In experiments on BaO (NaCl type, Fm-3m), the formation enthalpy is -553.5 kJ/mol (298 K).
Q: What does HSE06 hybrid DFT give for NiAs-type BaO [P6_3/mmc]?
A: The formation energy from the elements is -2.5 eV per atom.

Q: What does r2SCAN meta-GGA give for the (0001) surface of CaMg2N2 [P-3m1]?
A: The surface energy σ is 0.9 J m⁻².

Task: estimate the DFT (PBEsol) result for tetragonal InSn2Bi [I-42d].
Answer: bulk modulus B 37 GPa

Task: estimate the r2SCANh result for triclinic LuY17Bi6O36 [P1].
Answer: formation energy from the elements -3.1 eV per atom

Q: What does RPBE give for the (1 1 1) surface plane of orthorhombic Ag4ZnGa [Pnma]?
A: The surface energy σ is 0.6 J m⁻².

Q: What does r2SCAN meta-GGA give for hexagonal V3AsTe3 [P6_3/m] (spin polarization neglected)?
A: The density ρ is 6.61 g/cm3, the E_coh per atom is 3.81 eV per atom and the electronic DOS g(E_F) is 0.736 per eV per atom.

Q: What does r2SCAN+rVV10 give for SrPtIn [Pnma]?
A: The modulus of rigidity (G) is 29 GPa and the Young's modulus E is 78 GPa.

Task: estimate the r2SCAN+rVV10 result for CrTeBr [Pmmn] (remark: the magnetic order is undecided).
Answer: maximum local moment m_max 3.06 μ_B, magnetization 0.45 T, unsigned degree of spin polarisation at E_F 66 % and energy change from FM to the most stable non-FM ordering 1 meV per magnetic atom